DD-PBE0 on HSE06 geometries predicts that Ca on Hf's site next to N on O's site in monoclinic HfO2 (P21/c) (charge +1, spin 1, on the O site with 3 Hf at a mean 2.08 Å, about C1 symmetry, nucleus: Hf with 6 O at 2.04 to 2.20 Å and 1 N at 2.30 Å, 2.3 Å from the atom with the most spin) (remark: the isotropic part lacks core polarization) has an isotropic hyperfine coupling constant of ¹⁷⁷Hf of 12.2 MHz and a ¹⁷⁷Hf dipolar HFC A_dip (A∥ = A_iso + 2A_dip) of 3.55 MHz.